Simulation summary

crystal	space group	measured	method	remark	result
La2RuAlO6	C2/m	-	PBE	-	density 6.973 g/cm³; mean distance to the nearest neighbour 2.030 Å; lattice constant a 9.571 Å; lattice constant b 5.464 Å; lattice constant c 5.603 Å; β of the conventional cell 125.3 °
ordered Ti0.25Hf0.75Se0.5Te1.5	P3m1	-	rev-vdW-DF2	-	density 7.399 g/cm³; mean distance to the nearest neighbour 2.803 Å; lattice constant a 3.798 Å; lattice constant c 27.07 Å; mean distance from the Ti site to its 6 nearest neighbours 2.734 Å
LiCuAl2	P-3m1	-	PBEsol	-	density 2.779 g/cm³; mean distance to the nearest neighbour 2.471 Å; lattice constant a 4.169 Å; lattice constant c 4.942 Å; mean distance from the Li site to its 8 nearest neighbours 2.924 Å
TaMoSTe3	P3m1	-	rVV10	-	density 7.581 g/cm³; mean distance to the nearest neighbour 2.707 Å; lattice constant a 3.570 Å; lattice constant c 13.73 Å; mean distance from the Ta site to its 6 nearest neighbours 2.815 Å
MnIr2Au	Pmm2	-	PBE	not the ground state	density 17.42 g/cm³; mean distance to the nearest neighbour 2.657 Å; lattice constant a 2.815 Å; lattice constant b 3.864 Å; lattice constant c 5.577 Å; mean distance from the Ir site to its first shell of neighbours 2.840 Å
nickeline (NiAs)	P63/mmc	density = 7.78 g/cm³, a = 3.61, c = 5.03 Å (NiAs type, composition may deviate from nominal)	r2SCAN	-	density 7.878 g/cm³; mean distance to the nearest neighbour 2.428 Å; lattice constant a 3.601 Å; lattice constant c 5.016 Å; mean distance from the Ni site to its 8 nearest neighbours 2.448 Å
AgAu4Pd	P-6m2	-	PBEsol	-	density 16.33 g/cm³; mean distance to the nearest neighbour 2.692 Å; lattice constant a 4.615 Å; lattice constant c 5.527 Å; mean distance from the Pd site to its 11 nearest neighbours 2.864 Å
IrCu	P4/mmm	-	PBEsol	-	density 16.45 g/cm³; mean distance to the nearest neighbour 2.625 Å; lattice constant a 2.651 Å; lattice constant c 3.674 Å; mean distance from the Ir site to its 12 nearest neighbours 2.633 Å